Cd3ZnTe2Se2 (Cmm2) by SevenNet-0 (machine-learned potential) -> bulk modulus 41 GPa
Hg8SSeTe6 (Amm2, #38) by PET-OMat-S (machine-learned potential) -> bulk modulus 37 GPa
Pd2Ni5 (C2/m) by PET-OMat-S (machine-learned potential) -> bulk modulus 189 GPa
Li4Zn3CdP4 (P-43m) by DFT-PBE -> bulk modulus 61 GPa
InSb-I by DFT (LDA) -> bulk modulus 46 GPa; vs measured: bulk modulus 46 GPa (zincblende)
Ba2O6SnTa (Fm-3m, #225) by SevenNet-0 (machine-learned potential) -> bulk modulus 108 GPa
CdF9K3Mg2 (P-3m1, #164) by PET-MAD-S 1.6 (machine-learned potential) -> bulk modulus 73 GPa
ordered Ta0.5Nb0.5C (P4/mmm, #123) by DFT-PBEsol -> bulk modulus 334 GPa
AlGa3Sb4 (P-43m) by PBE+D3(BJ) -> bulk modulus 52 GPa
NbO8TaY2 (P2, #3) by MACE-MPA-0 (machine-learned potential) -> bulk modulus 138 GPa
Hf2Mg2O10TiZr (Cm, #8) by MACE-MPA-0 (machine-learned potential) -> bulk modulus 133 GPa
Ge2NbSi6TaW6 (Fmm2, #42) by PET-MAD-S 1.6 (machine-learned potential) -> bulk modulus 194 GPa
ordered CoSi0.25Ge0.75 (R3, #146) by DFT-r2SCAN -> bulk modulus 190 GPa
GaLa3Mg3Tl2 (P-6, #174) by DFT-PBE -> bulk modulus 47 GPa
Se3TaTe5V (P1, #1) by PET-OMat-S (machine-learned potential) -> bulk modulus 38 GPa
Ni12PdPt2 (C2/m, #12) by MACE-MPA-0 (machine-learned potential) -> bulk modulus 211 GPa
CdHg2STe2 (P3m1, #156) by PET-MAD-S 1.6 (machine-learned potential) -> bulk modulus 43 GPa
Sr2PdAu3Ge4 (C222) by PET-MAD-S 1.6 (machine-learned potential) -> bulk modulus 71 GPa
CoHfSi (F-43m, #216) by PET-OMat-S (machine-learned potential) -> bulk modulus 144 GPa
GeO8Si2Sn (Pmmm, #47) by rigid-ion Morse (force field) -> bulk modulus 278 GPa
ordered Hf2Al0.75Ga0.25 (P422, #89) by SevenNet-l3i5 (machine-learned potential) -> bulk modulus 113 GPa
ordered PdTe0.5S1.5 (Pc, #7) by PET-MAD-S 1.6 (machine-learned potential) (remark: doubtful: it relaxed to a cell whose proportions differ from the given one's by over 8%) -> bulk modulus 38 GPa
C4Nb3Ta2Ti3 (P3m1, #156) by PET-OMAD-S (machine-learned potential) -> bulk modulus 177 GPa
As6In10PSb3 (P1, #1) by PET-MAD-S 1.6 (machine-learned potential) -> bulk modulus 52 GPa